First-principles data

rev-vdW-DF2 gives MgGaAlSe2STe in P1 a mean electron effective mass of 0.22 electron masses.
DFT (r2SCAN) gives MnSr$_2$TeO$_6$ in I4/m, #87 (remark: not the ground state) a mean electron effective mass of 0.41 electron masses.
DFT (r2SCAN) gives neutral Y$_{\mathrm{Pd}}$ (next to 8 Pd and 4 Y) in AlPd$_6$Y in P4/mmm, #123 (32-atom simulation cell) a density of states within about 0.4 eV of the Fermi level of 0.355 states/eV per atom.
SevenNet-0 (machine-learned potential) predicts that Cr$_{\mathrm{Mn}}$ (site 1 of 3) in GaMn in R-3m, #166 (1/13 substitution) has a substitution energy of -0.19 eV.
DFT (PBEsol) predicts that Sn substituting for Sb (site 2 of 3) in La2AuSb4 in P-4m2 (25% Sn) has a density of states within about 0.4 eV of the Fermi level of 0.535 states/eV per atom.
DFT (r2SCAN) predicts that a (010) slab of YLaO$_4$ in Cm, #8 (5.9 Å slab) has a calculated smallest direct gap of 2.947 eV.
B3PW91 gives K2O in P-3m1 a calculated band gap of 1.74 eV.
DFT (r2SCAN) gives ordered Hf$_3$Te$_{0.5}$S$_{0.5}$ in I222, #23 a volume of 20.5 Å³ per atom.
TASK predicts that neutral Va$_{\mathrm{Tl}}$ in TlNaRb$_2$F$_6$ in Fm-3m, #225 (40-atom simulation cell) (remark: doubtful: the cell's symmetry or starting geometry may have kept it from a lower structure) has a net spin moment of the cell of 3 μB and a largest spin moment on one atom of 0.404 μB.
DFT (r2SCAN) gives Mo$_{\mathrm{Ti}}$ in NbTiSi in P31m, #157 (1/9 substitution) a density of states within about 0.4 eV of the Fermi level of 0.737 states/eV per atom.
DFT (PBEsol) gives a (0001) slab of ordered Si$_{0.5}$Ge$_{0.5}$ in P-6m2, #187 (H-capped slab of thickness 12.9 Å) an ionization potential of 4.35 eV.
hybrid DFT (HSE06) gives Zr substituting for Ta (6-fold site) in Ta3C2 in R-3m (1 in 21) a substitution energy of -0.54 eV.